## amorphous indium gallium zinc oxide with an atomic ratio of In:Ga:Zn = 1:3:2, Zn atom (neighbours O at 1.93, 2.04 and 2.08 Å; H at 1.58 Å; nearest metal Ga at 2.92 Å; 1.58 Å from the defect) at an O vacancy holding one H (charge -1; as H on metal; the missing O was bonded to 2 Ga and 1 Zn; nearest metals Zn at 1.9 Å, Ga at 2.0 Å, Ga at 2.7 Å, Ga at 3.2 Å and In at 3.4 Å)
r²SCAN ΔSCF results
remark: not checked against measurements; a learned potential made the glass; metals trap two of the electrons, and in HSE06 such forms are almost never as stable as charge +1; without the cell's charged background, about 0.2 eV higher per unit of positive charge
ΔEB(Zn 2p) with respect to the pristine-film Zn average: 0.07 eV

## low-density non-crystalline InGaZnO4 (mass density 5.24 g/cm³), Zn atom (neighbours O at 1.90, 1.98 and 2.06 Å; H at 1.62 Å; nearest metal Zn at 2.77 Å; 1.62 Å from the defect) at an O vacancy holding two H (charge 0; as two H on metals; the missing O was bonded to 2 In and 2 Zn; nearest metals In at 1.9 Å, In at 2.2 Å, Zn at 2.3 Å, Zn at 2.3 Å and Ga at 3.4 Å)
HSE06 ΔSCF on r²SCAN geometries results
remark: not checked against measurements; a learned potential made the glass
ΔEB(Zn 2p) with respect to the pristine-film Zn average: -0.06 eV

## amorphous indium gallium zinc oxide with an atomic ratio of In:Ga:Zn = 3:1:2, random atom, defect-free
r²SCAN ΔSCF results
remark: not checked against measurements; a learned potential made the glass
Zn 2p XPS binding-energy shift from the element's mean in the defect-free film (14-site average): -0.07 eV
Zn 2p binding energy minus its mean over Zn atoms in the defect-free film, lowest of 14 sites: -0.38 eV
maximum ΔEB(Zn 2p) over 14 sites, referenced to the mean for Zn in the defect-free film: 0.29 eV
site-to-site variation (1σ) in the Zn 2p core-level shift across 14 sites: 0.19 eV

## amorphous indium gallium zinc oxide with an atomic ratio of In:Ga:Zn = 1:2:1, Zn atom (neighbours O at 1.93, 1.99, 2.00 and 2.01 Å; nearest metal Ga at 3.03 Å), defect-free, quenched sample 1
HSE06 ΔSCF on r²SCAN geometries results
remark: not checked against measurements; a learned potential made the glass
ΔEB(Zn 2p) with respect to the pristine-film Zn average: 0.09 eV

## amorphous In-Ga-Zn oxide (In:Ga:Zn = 2:1:1), Zn atom (neighbours O at 1.96, 2.00, 2.07, 2.14 and 2.15 Å; nearest metal In at 2.96 Å; 2.23 Å from the defect) at an O vacancy (charge +2; the missing O was bonded to 2 In, 1 Ga and 1 Zn; nearest metals Zn at 2.2 Å, Ga at 2.4 Å, In at 2.4 Å, In at 2.6 Å and Zn at 3.5 Å)
LAK ΔSCF on r²SCAN geometries results
remark: not checked against measurements; a learned potential made the glass; without the cell's charged background, about 0.2 eV higher per unit of positive charge
ΔEB(Zn 2p) with respect to the pristine-film Zn average: 0.23 eV

## amorphous indium gallium zinc oxide with an atomic ratio of In:Ga:Zn = 1:1:4, Zn atom (with a share of the trapped electrons; neighbours O at 1.94 and 2.06 Å; nearest metal Zn at 2.50 Å; 1.07 Å from the defect) at an O vacancy holding one H (charge -1; as H on metal; the missing O was bonded to 4 Zn; nearest metals Zn at 1.1 Å, Zn at 1.6 Å, Zn at 2.2 Å, Zn at 3.2 Å and Zn at 3.3 Å)
LAK ΔSCF on r²SCAN geometries results
remark: not checked against measurements; a learned potential made the glass; metals trap two of the electrons, and in HSE06 such forms are almost never as stable as charge +1; includes a lasting rearrangement of the glass; without the cell's charged background, about 0.2 eV higher per unit of positive charge
ΔEB(Zn 2p) with respect to the pristine-film Zn average: 0.37 eV

## Ga-Zn-O in the amorphous phase (Ga:Zn at. ratio 1:5), Zn atom (neighbours O at 1.88, 1.96 and 2.02 Å; H at 1.66 Å; nearest metal Zn at 2.84 Å; 1.66 Å from the defect) at an O vacancy holding one H (charge -1; as H on metal; the missing O was bonded to 1 Ga and 3 Zn; nearest metals Zn at 1.4 Å, Zn at 1.9 Å, Zn at 2.0 Å, Ga at 2.3 Å and Zn at 3.3 Å)
r²SCAN ΔSCF results
remark: not checked against measurements; a learned potential made the glass; it may ionize in a larger cell; metals trap two of the electrons, and in HSE06 such forms are almost never as stable as charge +1; without the cell's charged background, about 0.2 eV higher per unit of positive charge
ΔEB(Zn 2p) with respect to the pristine-film Zn average: -0.04 eV

## In-Zn-O in the amorphous phase (In:Zn at. ratio 1:3), Zn atom (with a share of the trapped electrons; neighbours O at 1.99, 2.04 and 2.05 Å; nearest metal Zn at 2.37 Å; 2.03 Å from the defect) at interstitial H (charge -1; as a hydroxyl; nearest metals Zn at 2.0 Å, Zn at 2.2 Å, Zn at 2.6 Å, In at 2.6 Å and Zn at 2.7 Å)
LAK ΔSCF on r²SCAN geometries results
remark: not checked against measurements; a learned potential made the glass; it may ionize in a larger cell; metals trap two of the electrons, and in HSE06 such forms are almost never as stable as charge +1; without the cell's charged background, about 0.2 eV higher per unit of positive charge
ΔEB(Zn 2p) with respect to the pristine-film Zn average: -0.51 eV

## amorphous HfO2 on amorphous InGaZn4O7, Zn atom (bonded to 4 O at 1.94 to 2.05 Å; 5.9 Å into the amorphous InGaZn4O7 from the interface) in a stack
r²SCAN ΔSCF on HSE06 geometries results
remark: atoms' shifts narrowly missed their lab check; one small model of the interface
Zn 2p XPS peak shift towards higher binding energy from the average position inside the amorphous InGaZn4O7: 0.01 eV

## wurtzite ZnO (P63mc), vacancy of Zn next to interstitial H, charge -1, atom: Zn with 4 O at 1.90 to 2.04 Å, 3.1 Å from the defect
r²SCAN ΔSCF results
remark: such values missed their lab check, which had only other elements
ΔBE(Zn 2p) vs. defect-free bulk: -0.66 eV
initial-state contribution to the Zn 2p core-level shift relative to the perfect crystal: -0.65 eV
ΔEB(Zn 2p) due to final-state effects (vs. the pristine host): -0.01 eV

## amorphous indium gallium zinc oxide with an atomic ratio of In:Ga:Zn = 4:2:3, Zn atom (neighbours O at 1.95, 1.95, 1.98 and 1.99 Å; nearest metal Zn at 2.75 Å; 3.22 Å from the defect) at an O vacancy (charge +2; the missing O was bonded to 1 In, 2 Ga and 1 Zn; nearest metals In at 2.2 Å, Ga at 2.2 Å, Ga at 2.4 Å, Zn at 3.1 Å and Ga at 3.2 Å)
LAK ΔSCF on r²SCAN geometries results
remark: not checked against measurements; a learned potential made the glass; the structure isn't a minimum in HSE06; without the cell's charged background, about 0.2 eV higher per unit of positive charge
ΔEB(Zn 2p) with respect to the pristine-film Zn average: -0.23 eV

## amorphous indium gallium zinc oxide with an atomic ratio of In:Ga:Zn = 1:3:6, Zn atom (with a share of the trapped electrons; neighbours O at 1.94, 2.02 and 2.49 Å; nearest metal Zn at 2.49 Å; 4.71 Å from the defect) at an O vacancy holding one H (charge -1; as H on metal; the missing O was bonded to 1 In and 2 Zn; nearest metals Zn at 1.8 Å, In at 2.1 Å, Zn at 2.8 Å, Zn at 2.8 Å and Zn at 3.0 Å)
HSE06 ΔSCF on r²SCAN geometries results
remark: not checked against measurements; a learned potential made the glass; it may ionize in a larger cell; metals trap two of the electrons, and in HSE06 such forms are almost never as stable as charge +1; without the cell's charged background, about 0.2 eV higher per unit of positive charge
ΔEB(Zn 2p) with respect to the pristine-film Zn average: -0.42 eV

## amorphous In-Ga-Zn oxide (In:Ga:Zn = 1:1:2), nearest metal to an H on metal at interstitial H (charge -1)
LAK ΔSCF on r²SCAN geometries results
remark: not checked against measurements; a learned potential made the glass; without the cell's charged background, about 0.2 eV higher per unit of positive charge; some sites include a lasting rearrangement of the glass; most sites probably have a lower form
relative Zn 2p binding energy (Zn mean in the defect-free film set to zero), mean across the 9 sites with 3 O + 1 H coordination: 0.13 eV
relative Zn 2p binding energy (Zn mean in the defect-free film set to zero), mean across the 4 sites with 4 O + 1 H coordination: -0.10 eV

## amorphous SiO2 on amorphous InGaZnO4, Zn atom (bonded to 5 O at 1.96 to 2.18 Å; 3.8 Å into the amorphous InGaZnO4 from the interface) in a stack
r²SCAN ΔSCF on HSE06 geometries results
remark: atoms' shifts narrowly missed their lab check; one small model of the interface
Zn 2p XPS peak shift towards higher binding energy from the average position inside the amorphous InGaZnO4: -0.23 eV

## Ga-Zn-O in the amorphous phase (Ga:Zn at. ratio 1:2), Zn atom (neighbours O at 2.00, 2.03 and 2.03 Å; H at 1.60 Å; nearest metal Zn at 2.79 Å; 1.6 Å from the defect) at interstitial H (charge -1; as H on metal; nearest metals Zn at 1.6 Å, Zn at 1.8 Å, Zn at 2.8 Å, Zn at 3.2 Å and Ga at 3.3 Å)
r²SCAN ΔSCF results
remark: not checked against measurements; a learned potential made the glass; usually not the lowest form at this charge; includes a lasting rearrangement of the glass; without the cell's charged background, about 0.2 eV higher per unit of positive charge
ΔEB(Zn 2p) with respect to the pristine-film Zn average: 0.50 eV

## In-Zn-O in the amorphous phase (In:Zn at. ratio 2:1), Zn atom (neighbours O at 1.99, 2.02 and 2.04 Å; H at 1.62 Å; nearest metal In at 2.90 Å; 1.62 Å from the defect) at an O vacancy holding one H (charge +1; as H on metal; the missing O was bonded to 3 In and 1 Zn; nearest metals Zn at 1.8 Å, In at 2.1 Å, In at 2.3 Å, In at 2.6 Å and In at 3.4 Å)
HSE06 ΔSCF on r²SCAN geometries results
remark: not checked against measurements; a learned potential made the glass; without the cell's charged background, about 0.2 eV higher per unit of positive charge
ΔEB(Zn 2p) with respect to the pristine-film Zn average: 0.33 eV

## amorphous indium gallium zinc oxide with an atomic ratio of In:Ga:Zn = 3:1:1, Zn atom (neighbours O at 1.88, 1.95 and 1.97 Å; H at 1.68 Å; nearest metal Zn at 2.88 Å; 1.68 Å from the defect) at an O vacancy holding one H (charge -1; as H on metal; the missing O was bonded to 3 In; nearest metals In at 1.8 Å, In at 2.0 Å, In at 2.5 Å, Zn at 2.6 Å and In at 3.6 Å)
HSE06 ΔSCF on r²SCAN geometries results
remark: not checked against measurements; a learned potential made the glass; metals trap two of the electrons, and in HSE06 such forms are almost never as stable as charge +1; without the cell's charged background, about 0.2 eV higher per unit of positive charge
ΔEB(Zn 2p) with respect to the pristine-film Zn average: -0.35 eV

## amorphous indium gallium zinc oxide with an atomic ratio of In:Ga:Zn = 5:1:3, Zn atom (neighbours O at 1.92, 1.97, 1.98 and 2.17 Å; nearest metal In at 2.91 Å), defect-free, quenched sample 4
HSE06 ΔSCF on r²SCAN geometries results
remark: not checked against measurements; a learned potential made the glass
ΔEB(Zn 2p) with respect to the pristine-film Zn average: 0.58 eV

## In-Zn-O in the amorphous phase (In:Zn at. ratio 5:1), Zn atom (neighbours O at 2.01, 2.09 and 2.13 Å; H at 1.76 and 1.85 Å; nearest metal Zn at 2.88 Å; 1.74 Å from the defect) at an O vacancy holding two H (charge 0; as two H on metals; the missing O was bonded to 4 In and 1 Zn; nearest metals Zn at 1.7 Å, In at 2.4 Å, In at 2.6 Å, In at 2.7 Å and In at 2.7 Å)
HSE06 ΔSCF on r²SCAN geometries results
remark: not checked against measurements; a learned potential made the glass
ΔEB(Zn 2p) with respect to the pristine-film Zn average: 0.31 eV

## amorphous indium gallium zinc oxide with an atomic ratio of In:Ga:Zn = 2:2:1, Zn atom (neighbours O at 1.89 and 1.97 Å; H at 1.59 Å; nearest metal Ga at 3.01 Å; 1.59 Å from the defect) at interstitial H (charge -1; as H on metal; nearest metals Zn at 1.6 Å, In at 2.3 Å, In at 2.6 Å, Ga at 3.4 Å and In at 3.6 Å)
r²SCAN ΔSCF results
remark: not checked against measurements; a learned potential made the glass; usually not the lowest form at this charge; without the cell's charged background, about 0.2 eV higher per unit of positive charge
ΔEB(Zn 2p) with respect to the pristine-film Zn average: 0.72 eV

## amorphous Ga-Zn oxide (Ga:Zn = 1:1), Zn atom (neighbours O at 1.94, 1.95 and 2.03 Å; H at 1.61 Å; nearest metal Ga at 3.05 Å; 1.61 Å from the defect) at an O vacancy holding one H (charge +1; as H on metal; the missing O was bonded to 2 Ga and 1 Zn; nearest metals Zn at 1.9 Å, Ga at 2.1 Å, Ga at 2.2 Å, Ga at 3.2 Å and Zn at 3.2 Å)
r²SCAN ΔSCF results
remark: not checked against measurements; a learned potential made the glass; without the cell's charged background, about 0.2 eV higher per unit of positive charge
ΔEB(Zn 2p) with respect to the pristine-film Zn average: -0.01 eV

## amorphous In-Ga-Zn oxide (In:Ga:Zn = 5:1:6), Zn atom (neighbours O at 1.85, 1.96, 1.98 and 2.33 Å; nearest metal In at 2.70 Å; 2.7 Å from the defect) at an O vacancy (charge +2; the missing O was bonded to 3 In and 1 Zn; nearest metals In at 2.4 Å, In at 2.5 Å, Zn at 2.7 Å, In at 2.9 Å and Zn at 3.1 Å)
r²SCAN ΔSCF results
remark: not checked against measurements; a learned potential made the glass; without the cell's charged background, about 0.2 eV higher per unit of positive charge
ΔEB(Zn 2p) with respect to the pristine-film Zn average: 0.62 eV

## Ga-Zn-O in the amorphous phase (Ga:Zn at. ratio 5:1), Zn atom (neighbours O at 2.02, 2.14, 2.19 and 2.29 Å; H at 1.64 Å; nearest metal Ga at 2.91 Å; 1.64 Å from the defect) at an O vacancy holding one H (charge -1; as H on metal; the missing O was bonded to 2 Ga and 1 Zn; nearest metals Ga at 1.2 Å, Ga at 1.8 Å, Zn at 2.5 Å, Ga at 3.3 Å and Ga at 3.3 Å)
r²SCAN ΔSCF results
remark: not checked against measurements; a learned potential made the glass; metals trap two of the electrons, and in HSE06 such forms are almost never as stable as charge +1; without the cell's charged background, about 0.2 eV higher per unit of positive charge
ΔEB(Zn 2p) with respect to the pristine-film Zn average: 0.18 eV

## amorphous indium gallium zinc oxide with an atomic ratio of In:Ga:Zn = 1:4:1, Zn atom (neighbours O at 1.92, 1.96, 2.03 and 2.28 Å; nearest metal Ga at 2.90 Å), defect-free, quenched sample 1
LAK ΔSCF on r²SCAN geometries results
remark: not checked against measurements; a learned potential made the glass
ΔEB(Zn 2p) with respect to the pristine-film Zn average: 0.45 eV

## a-Al2O3-coated a-InGa3Zn2O8, Zn atom (bonded to 4 O at 1.91 to 2.12 Å; 4.7 Å into the amorphous InGa3Zn2O8 from the interface) in a stack
r²SCAN ΔSCF on HSE06 geometries results
remark: atoms' shifts narrowly missed their lab check; one small model of the interface
Zn 2p XPS peak shift towards higher binding energy from the average position inside the amorphous InGa3Zn2O8: -0.35 eV

## amorphous indium gallium zinc oxide with an atomic ratio of In:Ga:Zn = 10:1:1, Zn atom (neighbours O at 2.01, 2.01, 2.02, 2.13 and 2.43 Å; nearest metal Ga at 3.01 Å; 2.42 Å from the defect) at interstitial H (charge +1; as a hydroxyl; nearest metals Zn at 2.4 Å, In at 2.6 Å, Ga at 2.6 Å, In at 2.7 Å and In at 2.8 Å)
LAK ΔSCF on r²SCAN geometries results
remark: not checked against measurements; a learned potential made the glass; without the cell's charged background, about 0.2 eV higher per unit of positive charge
ΔEB(Zn 2p) with respect to the pristine-film Zn average: 0.48 eV

## In-Zn-O in the amorphous phase (In:Zn at. ratio 1:1), nearest metal to an H on metal at interstitial H (charge -1)
HSE06 ΔSCF on r²SCAN geometries results
remark: not checked against measurements; a learned potential made the glass; without the cell's charged background, about 0.2 eV higher per unit of positive charge; some sites may ionize in a larger cell; some sites include a lasting rearrangement of the glass; most sites probably have a lower form
average Zn 2p binding energy shift for 10 sites occupied by Zn, with respect to the Zn average in the defect-free film: -0.01 eV
Zn 2p BE shift vs. the defect-free film's Zn mean (lowest of 10 Zn sites): -0.45 eV
Zn 2p binding energy minus its mean over Zn atoms in the defect-free film, highest of 10 sites where the atom in question is Zn: 0.41 eV
relative Zn 2p binding energy (Zn mean in the defect-free film set to zero), mean across the 7 sites with 3 O + 1 H coordination: 0.04 eV
relative Zn 2p binding energy (Zn mean in the defect-free film set to zero), mean across the 3 sites with 4 O + 1 H coordination: -0.13 eV

## amorphous indium gallium zinc oxide with an atomic ratio of In:Ga:Zn = 2:1:2, Zn atom (neighbours O at 1.97, 2.03, 2.03 and 2.09 Å; nearest metal In at 2.90 Å; 2.15 Å from the defect) at an O vacancy (charge +2; the missing O was bonded to 1 Ga and 3 Zn; nearest metals Ga at 2.1 Å, Zn at 2.2 Å, Zn at 2.3 Å, Zn at 2.7 Å and Zn at 3.2 Å)
LAK ΔSCF on r²SCAN geometries results
remark: not checked against measurements; a learned potential made the glass; includes a lasting rearrangement of the glass; without the cell's charged background, about 0.2 eV higher per unit of positive charge
ΔEB(Zn 2p) with respect to the pristine-film Zn average: 0.37 eV